Computed values

r²SCAN+U run on BaMgSi2O6 (P4/mmm) finished: density = 3.55 g/cm³
r²SCAN+U run on Sr3FeO5 (P-1) finished: energy of formation = -2.55 eV/atom
DFT-r2SCAN run on LuZrF6 (Fm-3m) finished: largest atomic moment = 0.43 μB, magnetisation = 0.00 T, lead of parallel spins over the best other order = -3 meV per magnetic atom
DFT-r2SCAN run on Tc2AlSi (P4mm) finished: energy of formation = -0.43 eV/atom
DFT-PBE run on Ba2ScIrO6 (Fm-3m) finished: volume = 13.8 Å³/atom
DFT-r2SCAN run on Lu2ReRu3Al2 (Pn-3m) finished: largest atomic moment = 0.37 μB, magnetisation = 0.06 T, size of the spin polarisation at Fermi level = 7 %, lead of parallel spins over the best other order = 2 meV per magnetic atom
DFT-r2SCAN run on Zr3Si2 (P4/mbm) finished: net moment = 0.00 μB/atom
DFT-r2SCAN run on Ba7Gd2O10 (R-3m) finished: energy of formation = -2.99 eV/atom
DFT-r2SCAN run on Th3Pd2Ga5Al4 (Immm) finished: volume = 19.5 Å³/atom
DFT-PBE run on PrBeSi (P6_3/mmc) (remark: 4f moments left out) finished: net moment = 0.00 μB/atom
DFT-r2SCAN run on V5B10C2 (Amm2) finished: density = 4.77 g/cm³, energy above competing phases = 155 meV/atom, cohesive energy = 6.44 eV/atom, states at Fermi level = 0.33 per eV per atom
DFT-r2SCAN run on EuPd2Au (P4/mmm) finished: largest atomic moment = 6.58 μB, magnetisation = 0.00 T, size of the spin polarisation at Fermi level = 0.0 %, lead of parallel spins over the best other order = -8 meV per magnetic atom
DFT-PBEsol run on Na2LaSiO4F (I4/mcm) finished: net moment = 0.00 μB/atom
DFT-PBEsol run on AuSbTe (C2/m) finished: volume = 25.3 Å³/atom
DFT-PBE run on CsBaBr3 (Cmcm) finished: density = 3.73 g/cm³, cohesive energy = 3.42 eV/atom; vs measured: CsBaBr3 (phase not stated): density = 3.8 g/cm³ (single crystal, Eu-doped)
DFT-r2SCAN run on Fe2CoBeSi2 (I4/mmm) finished: bulk modulus = 259 GPa